Calculated properties

Task: estimate the LAK result for CoIrYSi$_{2}$ (I-4m2).
Answer: energy of formation -0.90 eV/atom

Q: What does DFT (PBEsol) give for Zn$_{5}$SeS$_{3}$Te (Cm)?
A: The energy of formation is -0.68 eV/atom.

Task: estimate the DFT-LDA result for Ga$_{3}$IrCa (I4mm).
Answer: energy of formation -0.53 eV/atom

Task: estimate the r2SCAN meta-GGA result for InAl2BSb4 (R3m).
Answer: energy of formation 0.06 eV/atom

Task: estimate the MS2 result for GaB2NSb2 (P3m1) (remark: doubtful: it includes the strain energy of another functional's geometry).
Answer: energy of formation 0.19 eV/atom

Task: estimate the r²SCAN+SOC result for HfGeS$_{2}$ (R-3m).
Answer: energy of formation -1.01 eV/atom

Q: What does HSE06 hybrid DFT give for Al$_{3}$Ga$_{2}$InSb$_{6}$ (P3m1)?
A: The energy of formation is -0.25 eV/atom.

Task: estimate the BEEF-vdW result for InB$_{2}$P$_{2}$Sb (P3m1).
Answer: energy of formation 0.26 eV/atom

Task: estimate the r2SCAN meta-GGA result for W$_{2}$NbZrN$_{2}$ (Amm2).
Answer: energy of formation -0.61 eV/atom

Q: What does BLYP give for Sn$_{2}$PtAuPd (P3m1)?
A: The energy of formation is -0.27 eV/atom.

Task: estimate the r2SCAN meta-GGA result for CaAu2 (Imma).
Answer: energy of formation -0.76 eV/atom

Task: estimate the PET-MAD-S 1.6+D3(BJ) (machine-learned potential) result for Ag2TiF6 (P-31m).
Answer: energy of formation -2.59 eV/atom

Task: estimate the r²SCAN+rVV10 result for PtZrHf$_{2}$Se$_{7}$Te (Pm) (remark: doubtful: it includes the strain energy of another functional's geometry).
Answer: energy of formation -1.16 eV/atom

Q: What does r2SCAN meta-GGA give for CsTaOBrCl3 (P1)?
A: The energy of formation is -2.07 eV/atom.

Q: What does r2SCAN meta-GGA give for PtIrSi$_{2}$ (Pmc2$_{1}$)?
A: The energy of formation is -0.78 eV/atom.

Task: estimate the r2SCAN meta-GGA result for W$_{3}$V$_{2}$C$_{2}$N$_{3}$ (P-6m2).
Answer: energy of formation -0.54 eV/atom

Task: estimate the r2SCAN meta-GGA result for Ga$_{3}$Y (Pm-3m).
Answer: energy of formation -0.55 eV/atom

Q: What does PET-OMat-S (machine-learned potential) give for Co$_{2}$P$_{2}$SeS (P2$_{1}$)?
A: The energy of formation is -0.50 eV/atom.

Task: estimate the r2SCAN meta-GGA result for HgMgS$_{2}$ (I-42d).
Answer: energy of formation -0.94 eV/atom

Task: estimate the WC result for SnSe$_{2}$O$_{6}$ (P2$_{1}$/c).
Answer: energy of formation -0.83 eV/atom

Task: estimate the r2SCAN meta-GGA result for PdCoMn$_{4}$V$_{6}$ (I4/mmm) (remark: doubtful).
Answer: energy of formation -0.14 eV/atom

Task: estimate the SevenNet-l3i5 (machine-learned potential) result for Cu5ZnAl2 (Cmmm) (remark: doubtful: it relaxed to a cell whose proportions differ from the given one's by over 8%).
Answer: energy of formation -0.19 eV/atom

Q: What does SOGGA give for ScYNaKSe$_{4}$ (P2/m) (remark: doubtful: it includes the strain energy of another functional's geometry)?
A: The energy of formation is -1.59 eV/atom.

Q: What does DFT (PBEsol) give for In$_{4}$La$_{4}$SeS (C2/m)?
A: The energy of formation is -1.13 eV/atom.

Q: What does r²SCAN+rVV10 give for In$_{4}$S$_{3}$SeTe$_{2}$ (R3m)?
A: The energy of formation is -0.59 eV/atom.

Q: What does r²SCAN+rVV10 give for PdTi$_{2}$Zr (P4/mmm)?
A: The energy of formation is -0.29 eV/atom.

Task: estimate the r2SCAN meta-GGA result for PtBa$_{2}$Si (R3m).
Answer: energy of formation -0.76 eV/atom

Task: estimate the r2SCAN meta-GGA result for In$_{3}$P$_{2}$Sb (I-4m2).
Answer: energy of formation -0.28 eV/atom

Q: What does RPA@PBEsol give for ZnMn$_{2}$Y (R3m) (remark: doubtful: it includes the strain energy of another functional's geometry)?
A: The energy of formation is 0.02 eV/atom.

Q: What does DFT-LDA give for AuNiMg$_{2}$ (Fm-3m)?
A: The energy of formation is -0.38 eV/atom.

Q: What does r2SCAN meta-GGA give for CoCa$_{2}$O$_{3}$ (Immm)?
A: The energy of formation is -2.49 eV/atom.

Task: estimate the DFT-LDA result for ZnHg$_{2}$MgTe$_{2}$S$_{2}$ (Fmm2).
Answer: energy of formation -0.50 eV/atom